Computed values

With RPBE, we obtain for cobalt at the (10-12)[1-210] symmetric tilt grain boundary in hcp ruthenium (one solute atom per 0.69 nm²) (remark: only its sign in r2SCAN was checked against measurements) a change in ideal work of separation per segregant atom, Rice-Wang thermodynamic model, segregant remaining at its as-fractured site (negative if embrittling) of 0.20 eV.